Calculated properties

[r2SCAN] Pd3Se2S4 (C2/c, monoclinic) (remark: the crystal is unstable): −ΔE_rxn for O2 uptake = 3.12 eV per molecule
[HSE06] Sr5SnBr6 (strontium tin bromide) (C2/m, monoclinic): calculated lowest direct bandgap = 1.47 eV
[r2SCAN] Cs2Cu4ClF11 (Pnn2): maximum local magnetic moment = 0.96 μB, saturation magnetization = 0.00 T, magnetic energy difference ΔE = E_other − EFM (lowest-energy other order) = -55 meV per magnetic atom
[PBE] LaSc(BO3)2 (R-3): calculated E_gap = 4.51 eV